Simulation summary

Formula  Space group  Case  Method  Remark  Formation energy per atom [eV atom⁻¹]  lab value
Ba4HfZr3O12  Im-3m  -  DFT (PBE)  -  -3.33  -
ZrScAuGa  No. 216  -  PET-OMat-S (machine-learned potential)  -  -0.56  -
NaCaAlAs₂  No. 47  -  DFT (PBE)  -  -0.13  -
LiSrTiH₆  No. 216  -  WC  doubtful: it includes the strain energy of another functional's geometry  -0.21  -
Hf₂Ir₃Pt₃B₂  No. 99  -  DFT-LDA  doubtful: it includes the strain energy of another functional's geometry  -0.57  -
Li₃Ni₄NbO₈  No. 12  magnetic ordering: ferromagnetic  DFT (PBE)  -  -1.48  -
NiAl  P4/nmm  -  PET-OMat-S (machine-learned potential)  -  -0.43  NiAl (Pm-3m): formation enthalpy -28.1 kcal/mol (298 K)
WO3  P4/nmm  -  r2SCAN meta-GGA  doubtful: it includes the strain energy of another functional's geometry  -2.25  WO3 (P21/c): formation enthalpy -201.45 kcal/mol, or -2.1839 eV/atom (298 K, yellow form)
ordered Mg₀.₂₅Hg₀.₇₅Te  No. 8  -  MACE-MPA-0 (machine-learned potential)  -  -0.36  -
cubic HfO2  Fm-3m  -  DFT (PBEsol)  doubtful: it includes the strain energy of another functional's geometry  -3.64  HfO2 (phase not stated): formation enthalpy -271 kcal/mol, or -3.92 eV/atom (298 K)
ordered As₀.₅P₁.₅Ga₀.₅Al₀.₅  No. 156  -  DFT (PBEsol)  -  -0.10  -
zinc metastannate  No. 155  -  vdW-DF-cx  doubtful: it includes the strain energy of another functional's geometry  -1.64  -